First-principles data

| formula | space group | system | functional | result | experiment |
|---|---|---|---|---|---|
| ordered K0.8Na0.2Cl | R-3m | I substituting for Cl (ICl) (site 2 of 3), 1 out of 15 | DFT-PBE | lattice parameter a 4.448 angstrom; unit-cell parameter c 54.81 angstrom; ⟨d⟩ from the doped site to its 6 NNs 3.382 angstrom; change in cell volume per atom 2.848 % | - |
| ordered Sn0.375Ge0.625 | P3m1 | - | DFT-PBEsol | lattice parameter a 4.241 angstrom; unit-cell parameter c 13.92 angstrom | - |
| ordered CdS0.875Se0.125 | Cmmm | - | DFT (r2SCAN) | lattice parameter a 7.767 angstrom; lattice parameter b 21.95 angstrom; unit-cell parameter c 3.882 angstrom | - |
| IrAl3 | P6_3/mmc | - | DFT-PBE | lattice parameter a 4.298 angstrom; unit-cell parameter c 7.798 angstrom | c = 7.756 Å (Na3As type) |
| ordered Hf0.2Ti0.8N | R-3m | C substituting for N (CN) (site 2 of 3), 1 out of 20 | DFT (r2SCAN) | lattice parameter a 3.049 angstrom; unit-cell parameter c 37.14 angstrom; ⟨d⟩ from the doped site to its 6 NNs 2.111 angstrom; change in cell volume per atom 0.362 % | - |
| LaAlSi | I41md | Pb substituting for Si, 1 in 10 | DFT-PBEsol | lattice parameter a 4.302 angstrom; unit-cell parameter c 14.71 angstrom; ⟨d⟩ from the doped site to its 3 NNs 2.622 angstrom; change in cell volume per atom 2.080 % | - |
| WMoS3Se | P3m1 | - | PBE+D3(BJ) | lattice parameter a 3.181 angstrom; unit-cell parameter c 12.28 angstrom | - |
| TiPtSTe3 | Pm | - | PBE+D3(BJ) | lattice parameter a 5.952 angstrom; lattice parameter b 3.761 angstrom; unit-cell parameter c 6.252 angstrom | - |
| cubic Ag2O | Pn-3m | F substituting for O, 1 in 8 | DFT-PBE | lattice parameter a 4.863 angstrom; ⟨d⟩ from the doped site to its 4 NNs 2.259 angstrom; change in cell volume per atom 3.280 % | - |
| MgZn2O3 | P3m1 | H substituting for O (next to 3 Mg and 1 Zn), 1 in 12 | DFT (r2SCAN) | lattice parameter a 3.258 angstrom; unit-cell parameter c 7.890 angstrom; ⟨d⟩ from the doped site to its 4 NNs 2.090 angstrom; change in cell volume per atom 2.115 % | - |
| Sc6CdIn | P-6m2 | Al substituting for In, 1 in 6 | DFT-PBEsol | lattice parameter a 6.321 angstrom; unit-cell parameter c 5.109 angstrom; ⟨d⟩ from the doped site to its 12 NNs 3.101 angstrom; change in cell volume per atom -0.497 % | - |
| NbP2 (niobium diphosphide) | C2/m | - | DFT (r2SCAN) | lattice parameter a 8.865 angstrom; lattice parameter b 3.292 angstrom; unit-cell parameter c 7.548 angstrom; crystallographic density Dx 5.342 g/cc; average nearest-neighbor distance ⟨dNN⟩ 2.458 angstrom; β (conventional cell) 119.1 ° | density 5.392 g/cm³ (X-ray) |
| ordered Sb2Se1.5Te1.5 | Cm | - | r²SCAN+D3(BJ) | lattice parameter a 20.21 angstrom; lattice parameter b 4.152 angstrom; unit-cell parameter c 7.189 angstrom; crystallographic density Dx 6.137 g/cc; average nearest-neighbor distance ⟨dNN⟩ 2.914 angstrom; β (conventional cell) 96.84 ° | - |
| IrWO5 | Amm2 | - | DFT-PBE | lattice parameter a 3.788 angstrom; lattice parameter b 3.951 angstrom; unit-cell parameter c 12.45 angstrom | - |
| Ge2SSe | P21/m | - | rev-vdW-DF2 | lattice parameter a 4.363 angstrom; lattice parameter b 3.790 angstrom; unit-cell parameter c 10.79 angstrom; crystallographic density Dx 4.769 g/cc; average nearest-neighbor distance ⟨dNN⟩ 2.493 angstrom; β (conventional cell) 90.53 ° | - |
| calcite-type indium orthoborate | - | - | DFT-PBEsol | lattice parameter a 4.847 angstrom; unit-cell parameter c 15.44 angstrom; crystallographic density Dx 5.508 g/cc; average nearest-neighbor distance ⟨dNN⟩ 1.539 angstrom; In–neighbour distance averaged over the 6 closest atoms 2.167 angstrom | a = 4.823, c = 15.456 Å (calcite type) |